[HISS] V_Si near the interface of HfO2-capped SiO2 on Si(001), interface 1 (upper (001) face of Si, against SiO2), 3.0 Å into the Si, site coordinated by 4 Si, EF at VBM of Si, Si reference (remark: one site in one model; a nearby site is lower; a lower state of another sort isn't counted; not converged with the cell's size; not checked against measurements): E_f (q = +1) = 4.35 eV
[r²SCAN+rVV10] a-SiO2 (4.1 OH/nm²), band of the antisymmetric Si-O stretch of OH bonded to Si (mixed with the bend of OH bonded to Si; Si-O stretch of OH bonded to Si; one mode per cell), 1.5 nm² surface cell (remark: not checked against measurements; one small patch, and a learned potential made the glass): infrared band strength per cell for out-of-plane polarisation = 1.4 km/mol
[PBEsol] pristine Mo(110) slab, band of the symmetric C-H stretch of CH3 bonded to Si (one mode per cell) at the reacting site before the step Cl* + SiMe3* → SiMe3Cl (earlier: SiMe3Cl dissociates at its bond to Cl), 1.1 nm² surface cell (remark: not checked against measurements): infrared band strength per cell for out-of-plane polarisation = 6.1 km/mol
[B3LYP-D4/C-PCM] initial intermediate in aqueous-phase Sn–O bond breaking by HF2⁻ in the Sn(OH)F2–OSn(OH)3 cluster model of SnO2, 3 further explicit waters, etchant at 1 mol/L, a path on which the metal first binds the new group; at this point: with the bond whole and a new group other than water on the metal: interatomic distance r(Sn-O) for the bond to the departing group = 2.131 angstrom
[RPBE//r²SCAN+rVV10] CuI(110) slab, reaction Cu(py)2* + I* → Cu vacancy + CuI(py)2(g) (py = pyridine) at a top Cu atom (originally bonded to 3 I), 1.52 nm² supercell (remark: not checked against measurements; a state may be metastable; crowded by its periodic images; includes a rearrangement of the surface; the vacancy's form may be peculiar to r2SCAN+rVV10): energy to desorb the etch product = 0.15 eV
[a mean-field microkinetic model on RPBE//rev-vdW-DF2 (worse than guessing on published processes)] Mo5Si3 thermal ALD (substrate: Si-terminated Mo5Si3(110), pulse 1: Mo(N(CH3)2)4, pulse 2: SiCl4, pulse 3: H2), doses: 10 Pa for 2 s then 100 Pa for 10 s then 100 Pa for 10 s, with 5 s purges (remark: this model missed its lab check; growth from the precursor alone may be false; the model has no sink for the precursor's carbon, so any that stays limits growth; no growth of Mo5Si3; that may be false, as this functional puts deposition too far uphill): net Mo deposition per ALD cycle at 400 °C = 0.00 atoms/nm², net Si deposition per ALD cycle at 400 °C = 0.00 atoms/nm²
[TASK on r²SCAN+rVV10 geometries] Mo/o-ZrO2/Mo stack in short circuit ((001)-oriented Pca2_1 film, (110)-oriented metal), 8 cation planes thick, bcc Mo strained to fit the film, abrupt single-domain model, polarization counted from cubic fluorite, with 1/2 H added for each outermost cation at its top interface, polarized away from the top interface (remark: not checked against measurements): top-contact Schottky barrier for electrons minus that of the stoichiometric contact = 0.15 eV
[RPBE//r²SCAN+rVV10] initially bare monoclinic WO3(001), after replacing 0.9 O per nm² by 2 Br each, removal of one surface atom as WO2Br2(g), 1.08 nm² cell (remark: not checked against measurements; an upper bound): removal energy at the easiest site found, with any ligands taken from the surface = 0.89 eV
[PBEsol on HSE06 geometries] magnesium oxide, vacancy–Al defect pair (V_{Mg}–Al_{Mg}), charge +1, spin 1, about C2v symmetry, nucleus: Mg with 6 O at 2.05 to 2.14 Å, 2.14 Å from the atom with the most spin, mean of 4 alike (remark: the isotropic part lacks core polarization): isotropic part of the ²⁵Mg hyperfine tensor = 0.97 MHz, anisotropic ²⁵Mg hyperfine coupling constant b (A∥ = a + 2b) = -0.05 MHz
[HSE06//r²SCAN+rVV10] initially bare 4H-SiC(11-20) after adsorption of 11.2 HCl per nm², removal of one surface atom as SiCl4(g), 1.07 nm² supercell (remark: not checked against measurements; a rebuilt layer, which a real surface needn't reach; an upper bound): removal energy at the easiest site found, with any ligands taken from the surface = 1.78 eV
[optB88-vdW//rev-vdW-DF2] the reaction Si3H8* → SiH3SiH2SiH2* + H* on Ru/Si-terminated CsCl-type RuSi(110) precovered with 2.1 tmm per nm², 0.97 nm² cell, tmm: trimethylenemethane (remark: not checked against measurements; an adsorbate has partly split; it may split as it lands; the surface itself rearranges): ΔEr (each adsorbed species calculated separately) = -0.26 eV
[PBEsol] B diffusion along the (11-23)[1-100] symmetric tilt grain boundary in hcp Ru (remark: the same calculation in r2SCAN missed its lab check): diffusion activation energy along [1-100], including any defect formation = 1.42 eV, diffusion activation energy along [11-2-2], including any defect formation = 1.72 eV, activation energy in the easiest direction minus the bulk value = -0.39 eV, activation enthalpy of s·δ·Dgb relative to volume diffusion, lowest-energy direction = -2.65 eV
[ωB97M-V//r²SCAN+rVV10] hexagonal wurtzite ZnO(0001) surface hydroxylated with 5.6 bridge-bonded OH per nm², reaction OH* + MeOH → OMe* + H2O (surface group's replacement), 1.08 nm² supercell (remark: not checked against measurements; the polar slab has an unscreened field; the product isn't quite the equation's): overall reaction energy, from separated reactants to separated products = 0.15 eV, ΔE_rxn from the separated reactants to the adsorbed products, prior to desorption = -1.12 eV, desorption energy of the gas-phase product = 1.27 eV
[HSE06] argutite (germanium dioxide), Ge-site Hg (Hg_{Ge}), charge -1, spin 1/2, about D2h symmetry, nucleus: Ge with 6 O at 1.83 to 1.94 Å, 2.93 Å from the atom with the most spin, mean of 2 alike (remark: the isotropic part lacks core polarization): isotropic ⁷³Ge hyperfine constant = 9.24 MHz, ⁷³Ge axial hyperfine parameter b (defined by A∥ = a + 2b) = -0.16 MHz
[DD-PBE0 on HSE06 geometries] C (Fd-3m), Al on C's site next to N on C's site, charge +1, spin 1/2, about Cs symmetry, nucleus: N with 3 C at 1.50 to 1.51 Å and 1 Al at 1.76 Å, part of the defect, 2.9 Å from the atom with the most spin (remark: probably depends on the cell's size): isotropic part of the nitrogen-14 hyperfine tensor = -0.94 MHz, axial part b of the ¹⁴N hyperfine interaction (A∥ = a_iso + 2b) = 0.29 MHz, quadrupolar coupling constant CQ for nitrogen-14 = -5.35 MHz, spin-up minus spin-down electron count in the atom's Voronoi cell = 0.003 electrons
[LAK on r²SCAN geometries] a-In-Zn-O (cation ratio In:Zn = 2:1), O atom (bonded to 3 In and 1 Zn at 2.06 to 2.18 Å), quenched, defect-free, sample ID 5 (remark: such values missed their lab check; a learned potential made the glass): ¹⁷O quadrupolar coupling constant C_Q = -2.67 MHz